formula  system  functional  remark  result
amorphous In-Zn oxide (In:Zn = 1:2)  Zn atom (bonded to 4 O; 3.28 Å from the defect) at an O vacancy (charge +2; the missing O was bonded to 1 In and 3 Zn; nearest metals In at 2.3 Å, Zn at 2.4 Å, Zn at 2.5 Å, Zn at 2.7 Å and Zn at 3.3 Å)  HSE06 on r²SCAN geometries  such values missed their lab check; a learned potential made the glass  ⁶⁷Zn NMR quadrupolar coupling parameter C_Q 9.5 MHz
cyclo[C(CH2CH3)(SiH)CHCHCHCH](ad) → C2H5C5H4(ad) + SiH(ad) on CoSi2(111) (Si-terminated)  -  harmonic transition-state theory on optB88-vdW//rev-vdW-DF2  the same calculation in rev-vdW-DF2 missed its lab check on barriers; the barrier may be too low, as DFT didn't follow the whole path  log10 of the forward rate constant in s⁻¹ at 200 °C 5.3; log10 of the forward rate constant in s⁻¹ at 300 °C 6.5; log10 of the forward rate constant in s⁻¹ at 400 °C 7.4; log10 of the site-normalized backward rate constant in s⁻¹ at unit coverages, 300 °C 7.3
SiHI* → SiI* + H* step on the Si-terminated IrSi(011) slab (axes b < a < c)  -  RPBE//rev-vdW-DF2  the saddle has no imaginary mode on a rigid slab  reaction barrier measured from the adsorbed reactant 0.38 eV
gaseous Ir(NMe2)  name: (dimethylamido)iridium  B2GP-PLYP-D3(BJ)//ωB97X-D3(BJ)  the singlet is spin-contaminated, so the true gap is probably about twice this  singlet–triplet electronic energy gap (ES − ET) 0.24 eV
monoclinic hafnium oxide  cobalt in an interstitial position (Co_{i}), net magnetization 2 μB (q = +3), 1 μB (q = +2)  r²SCAN  -  generalised configuration coordinate offset ΔQ between the +3 and +2 charge states 1.79 amu^½ Å; maximum ionic displacement between the +3 and +2 charge states 0.06 Å
Si-terminated C49-TiSi2(021) (unit cell with a < c < b) with an adsorbed layer of CH3O  1.36 nm² surface supercell  rev-vdW-DF2  -  work function at an adsorbate density of 7.4 nm⁻² 3.29 eV; average Bader charge per adsorbate at a coverage of 7.4 nm⁻² -0.82 e
Si0.5Ge0.5(100)-(2×1), with one Cl on each dimer atom  recoil ejection of Cl from the surface, kick 25° from the outward normal at a random open azimuth to the Cl atom, which has 1 Cl-Ge bond to the surface and is outermost, 1.22 nm² cell at 0 K  r²SCAN  Bader's method divides the host's own bonds unreliably  mean partial charge from Bader analysis on the germanium attached to it before momentum transfer 0.40 e
gas-phase reaction Al(Me-amd)(CH3)2 → Al(CH3)2 + Me-amd  Me-amd: N,N'-dimethylacetamidinate  ωB97M-V//PBE0-D3(BJ)  not checked against measurements  heat of reaction, ΔH, at 298 K 505.5 kJ/mol